Within rVV10, triclinic W3TaS5Se3 in No. 1 is found to have a density of states N(E) averaged over approximately EF ± 0.4 eV of 0.288 states/eV per atom. Nb_Zr in cubic Al4ZrHf in No. 216 (1 of 4 replaced) was studied in DFT (PBEsol), where its density of states N(E) averaged over approximately EF ± 0.4 eV equals 0.406 states/eV per atom. monoclinic Co2MnSe6 in No. 12 was studied in HISS, where its density of states N(E) averaged over approximately EF ± 0.2 eV equals 0.284 states/eV per atom and its maximum atom-resolved spin moment equals 3.816 μ_B. Within DFT (PBEsol), a neutral In vacancy (site 6 of 6) in ZnIn6GeN8 in Pm (32-atom cell) is found to have a cell spin magnetic moment of 2.989 μ_B and a maximum atom-resolved spin moment of 0.578 μ_B. A (11-20) slab of trigonal Al3GaAsSb3 in No. 156 (d_slab = 4.3 Å) was studied in hybrid DFT (HSE06), where its calculated lowest direct band-gap energy E_dir equals 2.287 eV. Within DFT (LDA), Zn_Mg in cubic Ni4MgSb in No. 216 (1 of 4 replaced) is found to have a density of states N(E) averaged over approximately EF ± 0.4 eV of 1.004 states/eV per atom. A (10-11) slab of rhombohedral Al4Pt2Co in No. 166 (d_slab = 10.7 Å) was studied in DFT (r2SCAN), where its E_vac − EF equals 4.2 eV. Within hybrid DFT (HSE06), a (100) slab of tetragonal ScSr2O3F in No. 129 (d_slab = 10.1 Å) is found to have an electron affinity of 1.0 eV. Within r2SCAN+rVV10, Ta_Ni in B2 MnNi (1 of 16 replaced) is found to have a density of states N(E) averaged over approximately EF ± 0.4 eV of 0.437 states/eV per atom, a spin polarisation in the vicinity of the Fermi level of -24.13 %, a cell spin magnetic moment of 73 μ_B and a maximum atom-resolved spin moment of 3.862 μ_B. V_Nb (q = 0) (8-fold site) in tetragonal Ru5Nb3B2 in No. 127 (periodic cell with 40 atoms) was studied in hybrid DFT (HSE06), where its density of states N(E) averaged over approximately EF ± 0.4 eV equals 0.302 states/eV per atom. Au substituting for Cu in CuPbF6 in P-1 (1 in 4) was studied in DFT (PBEsol) (remark: doubtful: the run may have ended in a false, metastable or unconverged electronic or spin state), where its cell spin magnetic moment equals 2.074 μ_B. Within PBEsol+DMFT, a (010) slab of orthorhombic MnZrGe in No. 62 (d_slab = 7.4 Å) is found to have a max. long-lived d moment (PM state) of 3.390 μ_B and a max. d-shell μ_inst of 3.563 μ_B. Zn substituting for Ga (site 1 of 7) in Ga7AlP8 in R3m (1 in 21) was studied in DFT (PBEsol) (remark: doubtful: a label or description may not fit the structure that was computed), where its calculated largest energy gap near the Fermi level equals 1.081 eV. Within vdW-DF-cx, Nb_W (next to 6 Se) in monoclinic MoW3S2Se6 in No. 8 (1 of 6 replaced) (remark: doubtful: it includes the strain energy of another functional's geometry) is found to have a substitutional energy of -0.9 eV. Within PET-OMAD-S (machine-learned potential), Mg_In in cubic InCu2 in No. 227 (1 of 8 replaced) is found to have a substitutional energy of -0.6 eV. Within r2SCAN+D3(BJ), V_S (q = 0) (next to 3 Al and 1 Ga) in orthorhombic AlGaS3 in No. 36 (periodic cell with 30 atoms) is found to have an average outward displacement of the defect's nearest neighbors of -0.113 angstrom and a largest displacement magnitude among host-lattice atoms of 0.974 angstrom. monoclinic Mg12B23C in No. 12 (two solute atoms near each other) was studied in hybrid DFT (HSE06) (remark: doubtful: it includes the strain energy of another functional's geometry), where its energy of the pair relative to the two isolated defects equals 0.563 eV. A (11-20) film of CaLa2Ir (about 8 Å thick (on the ordered crystal's own axes), with Y for the outermost Ca) was studied in HISS, where its E_vac − EF equals 2.9 eV. Ge_In (site 2 of 2) in rhombohedral In2IrBa in No. 160 (1 of 16 replaced) was studied in hybrid DFT (HSE06), where its substitutional energy equals -0.1 eV. Within hybrid DFT (HSE06), a (110) slab of tetragonal Nb2TaAs in No. 82 (d_slab = 14.5 Å) is found to have a density of states N(E) averaged over approximately EF ± 0.2 eV of 0.551 states/eV per atom. A (001) slab of orthorhombic SnRu5Sc6 in No. 71 (d_slab = 20.3 Å) was studied in hybrid DFT (HSE06), where its calculated band gap equals 0.0 eV. tetragonal AlRh4Mg2Si in No. 123 was studied in hybrid DFT (HSE06), where its calculated band gap equals 0.0 eV. The (110) surface of Ni2AgCuIn8 in P422 (4.6 Å film) was studied in BEEF-vdW, where its E_vac − EF equals 4.3 eV. monoclinic Al6Ag6Ca in No. 12 was studied in hybrid DFT (HSE06), where its density of states N(E) averaged over approximately EF ± 0.4 eV equals 0.246 states/eV per atom.